Computed values

LaTiFe<sub>4</sub>Si<sub>4</sub> in C2/m / PBE (remark: doubtful) / maximum site-projected spin moment 0.157 μB
CrBO<sub>3</sub> in R-3c, (0001)-layered antiferromagnetic order / PW91 / maximum site-projected spin moment 2.745 μB